| Formula | Symmetry | Method | Result |
|---|---|---|---|
| CGeMn₂SiY₂ | Cm, no. 8 | r²SCAN | saturation magnetisation μ_0M_s 0.009 T; spin polarization of the density of states at the Fermi level 9 % |
| Ir₃Nd | R3̄m, no. 166 | r²SCAN | elastic stiffness constant C11 319 GPa; elastic stiffness constant C12 177 GPa; elastic stiffness constant C13 133 GPa; elastic stiffness constant C33 375 GPa; elastic stiffness constant C44 50.3 GPa; elastic stiffness constant C14 32.0 GPa |
| AlAu₆Pd₂ | C2/m, no. 12 | r²SCAN | optical absorption per unit volume of a small spherical particle in water between 400 and 700 nm 27 μm²/μm³; optical absorption per unit volume of a small spherical particle in water between 700 and 1350 nm 3.4 μm²/μm³ |
| PSbTiZr | P6̄m2, no. 187 | r²SCAN | atomic volume 20 A^3/atom |
| AsAu₄Ge₃Sr₂ | P4̄m2, no. 115 | r²SCAN | interband ε2 at 0.5 eV 79; interband ε2 at 0.75 eV 53; interband ε2 at 1 eV 37; interband ε2 at 1.25 eV 22; interband ε2 at 1.5 eV 16; interband ε2 at 2 eV 12 |
| MoNa₃O₈P₂ | P3̄m1, no. 164 | r²SCAN+U | P–O nearest-neighbor distance 1.49 Å; Mo–O nearest-neighbor distance 2.10 Å; Na–O nearest-neighbor distance 2.15 Å |
| Mg14ZnBi | Amm2 | r²SCAN | intensity reflection coefficient at 450 nm 87 %; intensity reflection coefficient at 550 nm 86 %; intensity reflection coefficient at 633 nm 86 %; intensity reflection coefficient at 650 nm 86 % |
| Er₂Te₆Tl₃Tm | C2/m, no. 12 | r²SCAN+rVV10 shifted to the HSE06 gap | n(0) 3.01; high-frequency dielectric constant 9.03; real refractive index (589 nm) 3.47; Δn (long-wavelength limit) 0.091; birefringence (λ = 589 nm) 0.095; optical absorption edge at 1 μm⁻¹ (direct transitions only) 2.44 eV |